Relaxed structures from a DFT study of an ordered monolayer of the phosphonic acid C12H27O3P (R-PO(OH)2 → RPO3H* + H*, R = dodecyl, H* on a surface anion) on bare α-Al2O3(0001)

They can include metastable forms, forms that only their symmetry keeps from distorting, and reference structures, such as a clean host or a free molecule. Many lattices were held, and may come from another functional. Learned potentials proposed many of the starting structures, and made any amorphous part.

A slab (24 Al, 24 C, 54 H, 42 O and 2 P atoms), relaxed in rev-vdW-DF2 with the first 15 atoms held:
146
Lattice="1.7966 12.4468 0 -4.4914 1.5559 0 0 0 48" pbc="T T F"
Al -4.49 1.556 1
Al -0.897 4.668 1
Al -1.796 9.335 1
O -1.574 0.59 1.137
O -3.192 2.625 1.137
O -0.621 3.009 1.137
O -2.472 5.258 1.137
O 0.401 5.737 1.137
O -1.519 7.677 1.137
O 1.121 8.369 1.137
O -0.498 10.404 1.137
O -2.417 12.344 1.137
Al -3.592 4.149 2.002
Al 0.001 7.261 2.002
Al -0.897 11.929 2.002
Al -1.797 2.075 2.299
Al -2.695 6.742 2.296
Al 0.901 9.855 2.305
O -0.223 1.621 3.299
O -2.196 3.666 3.278
O -3.883 5.597 3.283
O -1.116 6.299 3.288
O -3.087 8.346 3.299
O -0.271 8.724 3.312
O -2.006 10.956 3.313
O 0.499 11.44 3.311
O -1.182 13.372 3.305
Al -0.907 4.667 4.15
Al -1.791 9.34 4.198
Al -2.695 13.999 4.188
Al -3.613 4.142 4.634
Al 0.02 7.262 4.634
Al -0.901 11.941 4.66
O -1.366 0.475 5.51
O -3.357 2.518 5.474
O -0.642 3.237 5.512
O -2.307 5.142 5.456
O 0.233 5.611 5.453
O -1.501 7.918 5.478
O -3.16 9.831 5.536
O -2.436 12.539 5.53
O -0.696 10.313 5.581
Al -2.673 6.755 6.383
Al 0.879 9.843 6.414
Al -1.785 2.052 6.486
Al -0.949 4.673 6.712
Al -4.453 1.667 6.782
Al -1.736 9.272 6.849
O -1.311 6.217 7.495
O -2.952 1.128 7.583
O -0.372 1.634 7.671
O -2.133 3.591 7.727
O -3.861 5.77 7.666
O -2.943 8.22 7.669
O 0.617 11.366 7.724
O -0.183 8.831 7.758
O -2.059 10.885 7.865
Al -0.052 7.11 8.268
H -3.6 6.359 8.416
H -1.586 3.312 8.527
H 1.162 11.075 8.527
H -2.697 10.659 8.577
Al -0.842 12.251 8.639
Al -3.752 4.102 8.823
O -2.318 12.566 9.75
O -0.58 3.562 9.798
O -2.523 5.108 9.92
O -0.168 6.181 9.856
O -3.734 2.673 10.08
O 0.209 12.473 10.106
P -1.049 4.957 10.314
P 1.715 12.346 10.45
H 1.293 9.945 11.82
H -1.413 2.824 12.148
C -0.866 4.909 12.108
C -2.637 13.55 12.207
H 0.221 4.816 12.295
H -1.555 13.433 12.393
H -1.189 5.882 12.52
H -2.716 3.909 12.631
C 1.101 10.71 12.592
H 0.011 10.896 12.576
C -1.629 3.737 12.734
H -0.28 0.425 12.784
H -3.261 9.64 13.354
C -2.967 11.695 13.946
H -1.862 11.638 13.981
H -1.834 1.412 14.064
C -1.267 3.485 14.2
C 0.955 8.742 14.202
H -0.153 8.782 14.207
H -0.171 3.335 14.283
C -1.988 2.259 14.762
H -3.081 2.443 14.768
H -1.498 4.378 14.813
H 1.231 10.825 14.765
H -3.151 7.607 14.879
C -3.037 9.678 15.505
H -1.929 9.71 15.52
H -0.113 6.637 15.701
C -3.497 8.236 15.724
H -0.236 12.197 15.8
H -0.435 1.683 16.153
C -1.535 1.818 16.152
H 1.127 8.745 16.361
H -3.136 5.552 16.498
C -0.406 12.959 16.587
H -1.505 13.1 16.629
H -1.743 2.615 16.892
C -2.99 7.649 17.041
H -1.883 7.674 17.052
H -0.085 4.644 17.293
C -3.469 6.223 17.315
H -0.257 10.331 17.443
H -3.313 8.303 17.876
H 1.196 12.329 17.895
C 0.091 12.409 17.922
H -3.274 3.571 18.255
C -0.501 11.04 18.26
H -1.607 11.107 18.277
H -1.935 0.68 18.732
H -1.871 5.634 18.654
C -2.978 5.682 18.659
H -0.163 2.809 19.016
C -3.548 4.314 19.029
H -0.211 8.388 19.026
H -3.242 6.406 19.455
C -0.003 10.466 19.586
H 1.105 10.46 19.588
H -1.62 9.049 19.861
C -0.512 9.051 19.861
H -3.513 1.699 20.075
H -1.982 3.71 20.396
C -3.084 3.816 20.4
H -0.304 11.137 20.415
H -0.188 6.365 20.609
C -3.731 2.493 20.809
H -0.337 1.036 20.867
H -3.31 4.589 21.158
C -0.002 8.463 21.177
H 1.105 8.479 21.175
C -0.497 7.039 21.426
H -1.598 7.005 21.48
H -3.372 2.15 21.792
H -0.313 9.117 22.013
H -0.101 6.628 22.368
